Simulation summary

1. Si(100)-(2×1), with one OH and one H on each dimer, and every OH on the same side of the row, reaction Si-H* + SiMe3(NMe2) → Si-SiMe3* + HNMe2 (SiMe3(NMe2) = (dimethylamino)trimethylsilane), 1.18 nm² cell: optB88-vdW//r2SCAN+rVV10 (remark: r2SCAN+rVV10 missed its lab check on barriers) activation energy E_a referenced to the adsorbed state 1.53 eV, transition-state energy referenced to the reactants at infinite separation 0.57 eV
2. Nb(110) with 0.8×10¹⁴ Br/cm² on its terrace, etch step *NbBr3 + *Br → NbBr4(g) (the Nb is an adatom, and takes Br from the terrace), surface area of 1.23 nm² per cell: r2SCAN+rVV10 (remark: not checked against measurements; the saddle may be that of another motion) forward activation energy 0.49 eV, transition-state energy relative to the adsorbed products 0.21 eV
3. otherwise H-covered AlN(0001), reaction GaCH3(g) + NH2* → NH(GaH(CH3))* (insertion in a surface bond) at a surface Al atom, H on three top atoms in four, a neighbouring Al bears H, 1.00 nm² cell: rev-vdW-DF2//r2SCAN+rVV10 (remark: not checked against measurements; a higher saddle may lie on the way; an electron probably moves on adsorption; the surface has already gained unpaired spins; the surface rearranged as it relaxed) E_a (relative to the adsorbed state) 0.85 eV
4. porous low-k organosilicate glass (SiCOH) with two methyl groups per three Si atoms (simulated as Si27C18O45H54), reaction Si-CH3 + H2O → Si-OH + CH4 of one molecule with one Si-CH3 bond, at the bond site of the lowest-energy saddle point identified: r2SCAN on r2SCAN+rVV10 geometries (remark: barely checked against measurements; the glass is a bond-switching model; probably about 0.2 eV too low, to judge by coupled cluster on molecules) transition-state energy above the molecule's lowest state beside the bond 1.95 eV
5. a-InGaZnO4 at a surface coverage of 6.9 OH/nm², reaction OH* + N2H4 → NHNH2* + H2O (surface group's replacement), in-plane supercell area of 1.16 nm²: rev-vdW-DF2//r2SCAN+rVV10 (remark: not checked against measurements; a higher saddle may lie on the way; one patch of a glass that a learned potential made; the barrier may be largely the molecule's release from another site) forward barrier from the adsorbed state 0.94 eV, E(TS) − E(separated reactants) -0.28 eV, reverse energy barrier from the product state before desorption 0.78 eV, overall barrier for reaction and desorption, taken as the largest uphill energy difference from any earlier to any later state 1.02 eV
6. Cu2O(100) with bridging OH at an areal density of 5.6/nm², standing in for copper's native oxide, reaction Ru(chd)(CO)3 → C9H7O3Ru* + H* (by C-H scission; Ru(chd)(CO)3 = tricarbonyl(1,3-cyclohexadiene)ruthenium), A = 1.43 nm² per cell: HSE06-D3(BJ)//r2SCAN+rVV10 (remark: r2SCAN+rVV10 missed its lab check on barriers; a lower path may exist) activation energy E_a referenced to the adsorbed state 2.18 eV, transition-state energy referenced to the reactants at infinite separation 1.32 eV
7. α-cristobalite SiO2(101) terminated by 4.9 non-geminal single silanol groups per nm², reaction O-Si(OEt)3* → O-Si(OH)(OEt)2* + CH2=CH2 (alkene elimination; following O-H* + Si(OEt)4 → O-Si(OEt)3* + EtOH; the grafted Si is bonded to one O of the surface), A = 1.63 nm² per surface cell: r2SCAN+rVV10 (remark: not checked against measurements) activation energy barrier (E_a) 2.09 eV, energy barrier of the reverse surface reaction, from adsorbed products 1.40 eV
8. Si0.5Ge0.5(100)-(2×1), with one H on each dimer atom, etch step (*Ge)(*GeH)(*Si)SiH + H2O(g) → (*Ge)(*GeH)(*Si)Si(OH) + H2(g) (H2O replacing H), at a site where one Si atom starts bonded to H at 1.49, Si at 2.36, Ge at 2.40, Ge at 2.45 Å, 1.22 nm² cell: r2SCAN+rVV10 (remark: this method missed its lab check on barriers; one random arrangement of the alloy) activation energy E_a, referenced to the adsorbed state 1.57 eV, energy of the TS referenced to the separated reactants 1.32 eV, transition-state energy relative to the adsorbed products 2.00 eV, effective barrier including desorption, defined as the largest rise from any state to a later state 1.57 eV
9. pristine Mo(110), reaction SiPh(OMe)3 → SiPh(OMe)2* + OMe* (SiPh(OMe)3 = trimethoxy(phenyl)silane), A = 1.12 nm² per cell: RPBE//r2SCAN+rVV10 (remark: r2SCAN+rVV10 missed its lab check on barriers; crowded by its periodic images) activation energy E_a referenced to the adsorbed state 0.64 eV, transition-state energy referenced to the reactants at infinite separation -0.52 eV
10. bare Ru(0001), reaction HfCp(NMe2)3 → Hf(C5H5)(NMe2)2* + NMe2* (HfCp(NMe2)3 = (cyclopentadienyl)tris(dimethylamido)hafnium) at a full inhibitor layer of CF3COOH (bound by CF3COOH → C2O2F3* + ½ H2; 6.3 per nm²), less one molecule per cell,, 1.57 nm² cell: r2SCAN+rVV10 (remark: not checked against measurements; an unconfirmed saddle; the adsorbed precursor is ionized, so this holds only at about one per cell; the inhibitors move aside, over an unknown barrier) activation energy E_a referenced to the adsorbed state 1.66 eV
11. hydroxylated (0001) surface of wurtzite-type ZnO, bearing 5.6 bridging OH groups per square nanometre, reaction O-H* + AlCl3 → O-AlCl2* + HCl (first ligand exchange), A = 1.08 nm² per surface cell: r2SCAN+rVV10 (remark: this method missed its lab check on barriers; the polar slab has an unscreened field) activation energy from an intermediate 2.23 eV, apparent barrier referenced to separated reactants -2.19 eV, reverse reaction barrier measured from an intermediate 1.68 eV
12. a-HfO2 with a surface OH coverage of 6.7 per nm², reaction AlMe2(OiPr) → AlMe(OiPr)* + Me* (AlMe2(OiPr) = isopropoxodimethylaluminium), A = 1.19 nm² per cell: HSE06-D3(BJ)//r2SCAN+rVV10 (remark: r2SCAN+rVV10 missed its lab check on barriers; includes a rearrangement of the surface; one patch of a glass that a learned potential made) activation energy E_a referenced to the adsorbed state 0.86 eV
13. Si2N2O (amorphous, surface groups per nm²: 1.7 NH2, 3.4 OH, 3.4 NH), etch step (*N)(*O)2Si(NH2) + HF(g) + H2O(g) → (*N)(*O)2SiF + H2O(g) + NH3(g) (HF replacing NH2, with H2O as the proton's relay), at the silicon atom that originally has 1.63 and 1.64 Å Si-O bonds and 1.71 and 1.72 Å Si-N bonds, losing the 1.71 Å bond, 1.18 nm² per cell: r2SCAN+rVV10 (remark: this method missed its lab check on barriers; its edge-sharing tetrahedra may be unusually reactive; one patch of a glass that a learned potential made; one site of one small amorphous model; the surface is metastable, as it has a lower form) forward barrier from the adsorbed state 0.39 eV, ΔE‡ measured from the separated reactants -1.07 eV, backward activation energy E_a,b (adsorbed products as reference) 1.10 eV, overall reaction barrier, taken as the greatest climb from any state to a later one on the energy profile including desorption 1.25 eV
14. α-AlF3(01-12) at its sixfold site, ligand transfer F* + AlCl(CH3)2 → CH3* + AlFCl(CH3), which hands CH3 to a top Al atom (originally bonded to 6 F), 1.92 nm² cell: ωB97M-V//r2SCAN+rVV10 (remark: r2SCAN+rVV10 missed its lab check on barriers; a higher saddle may lie on the way; a lower path may exist; the barrier may be largely the molecule's release from another site; the saddle may be that of another motion) activation energy E_a, referenced to the adsorbed state 1.42 eV, energy of the TS referenced to the separated reactants -0.75 eV, transition-state energy relative to the adsorbed products 1.93 eV, effective barrier including desorption, defined as the largest rise from any state to a later state 2.79 eV
15. NH2/NH-terminated β-Si3N4(0001) (6.0 and 6.0 nm⁻², respectively), etch step (*N)2(*NH)SiF + H2O(g) → (*N)2SiF(OH)···*NH2 (H2O adding across the Si-N back bond (to *NH)), surface area of 1.50 nm² per cell: HSE06-D3(BJ)//r2SCAN+rVV10 (remark: r2SCAN+rVV10 missed its lab check on barriers) activation energy E_a, referenced to the adsorbed state 1.74 eV, energy of the TS referenced to the separated reactants 1.32 eV, barrier height for the reverse reaction 0.67 eV
16. TiN(111), with a full layer of O in the places of the next N, and H on one O in three, reaction O-H* + HfCp2Me2 → O-Hf(C5H5)Me2* + CpH (HfCp2Me2 = bis(cyclopentadienyl)dimethylhafnium), 0.93 nm² cell: rev-vdW-DF2//r2SCAN+rVV10 (remark: r2SCAN+rVV10 missed its lab check on barriers; a lower path may exist; a structure isn't fully relaxed; crowded by its periodic images; the path was followed in a higher electronic state; the saddle may be that of another motion) activation energy E_a referenced to the adsorbed state 1.69 eV, transition-state energy referenced to the reactants at infinite separation 0.83 eV
17. clean InN (10-10) facet, reaction Si (adatom) + In (top layer) → Si (top layer) + In (adatom) (an adatom's exchange into the top layer), A = 1.61 nm² per surface cell: RPBE//r2SCAN+rVV10 (remark: not checked against measurements; a carrier lies partly on the slab's underside; its electronic state is in doubt) activation energy from an intermediate 0.89 eV, reverse activation barrier E_a(rev) 3.31 eV
18. pristine Cu(111), reaction benzotriazole → C6H5N3* (with its ring open), A = 0.88 nm² per cell: rev-vdW-DF2//r2SCAN+rVV10 (remark: r2SCAN+rVV10 missed its lab check on barriers) activation energy E_a referenced to the adsorbed state 1.11 eV, transition-state energy referenced to the reactants at infinite separation 0.32 eV
19. Ge(001)-(2×1):H, reaction SiH4(g) + H* → SiH3* + H2(g) (exchange with a surface group; the molecule's Si atom gives one of its own H atoms to the leaving group, and takes the surface's) at a surface Ge atom, A = 2.56 nm² per surface cell: HSE06-D3(BJ)//r2SCAN+rVV10 (remark: not checked against measurements) E_a (relative to the adsorbed state) 2.47 eV, apparent barrier referenced to separated reactants 2.15 eV, energy barrier of the reverse surface reaction, from adsorbed products 2.60 eV, energetic span of the reaction path, desorption included (largest rise from any state to a later one) 2.47 eV
20. otherwise H-covered Si(001)-2×1, with one Ga atom just under the site, reaction Ge2H6(g) → GeH3* + GeH3* (dissociative adsorption) at the two atoms of one dimer (bare Si and bare Si), 2.36 nm² cell: rev-vdW-DF2//r2SCAN+rVV10 (remark: r2SCAN+rVV10 missed its lab check on barriers) E_a (relative to the adsorbed state) 0.42 eV, apparent barrier referenced to separated reactants 0.01 eV, overall activation energy, largest rise from any state to a later one 0.42 eV
21. fluorinated α-Al2O3(0001), with 15.3 F per nm², ligand transfer F* + SiHCl(CH3)2 → H* + SiFCl(CH3)2, which hands H to a top Al atom (originally bonded to 3 O and 3 F), 1.37 nm² cell: ωB97M-V//r2SCAN+rVV10 (remark: r2SCAN+rVV10 missed its lab check on barriers) activation energy E_a, referenced to the adsorbed state 2.93 eV, energy of the TS referenced to the separated reactants 2.61 eV, transition-state energy relative to the adsorbed products 2.27 eV, effective barrier including desorption, defined as the largest rise from any state to a later state 2.93 eV
22. H-terminated GaN(0001), reaction AlCl3(g) + H* → AlCl2* + HCl(g) (exchange with a surface group; the molecule's Cl atom bonds to the surface group's H atom, and the rest of the molecule stays on the surface) at a surface Ga atom, 0.75 ML H coverage, 1.05 nm² surface cell: r2SCAN+rVV10 (remark: not checked against measurements) activation energy from an intermediate 1.34 eV, apparent barrier referenced to separated reactants -0.70 eV, reverse reaction barrier measured from an intermediate 1.07 eV, energetic span of the reaction path, desorption included (largest rise from any state to a later one) 2.07 eV
23. (110) surface of ZnF2, ligand transfer F* + TiCl4 → Cl* + TiFCl3, which hands Cl to a top Zn atom (originally bonded to 5 F), surface area of 1.65 nm² per cell: RPBE//r2SCAN+rVV10 (remark: r2SCAN+rVV10 missed its lab check on barriers; a lower path may exist; the saddle may be that of another motion) activation barrier from an intermediate 1.46 eV, energy of the TS referenced to the separated reactants 1.56 eV, E_a,rev (from an intermediate) 0.84 eV, effective barrier including desorption, defined as the largest rise from any state to a later state 1.60 eV